Task: estimate the r2SCAN+D3(BJ) result for a two-dimensional crystal of TaS2 (2L, θ = 0°, S aligned over a deeper S atom).
Answer: work function 5.1 eV